DFT results

Compound  Case  Method  Remark  C_Q (e²qQ/h) of ¹⁷O [MHz]
amorphous-phase InGaZnO4  O atom (bonded to 2 In, 1 Ga and 1 Zn; 3.81 Å from the defect) at an O vacancy holding two H (charge +2; as one H on metal and a hydroxyl; the missing O was bonded to 1 In and 2 Ga; nearest metals Ga at 1.9 Å, Ga at 2.1 Å, In at 2.3 Å, Zn at 2.9 Å and Zn at 3.1 Å)  LAK on r2SCAN geometries  such values missed their lab check; a learned potential made the glass; includes a lasting rearrangement of the glass  4.66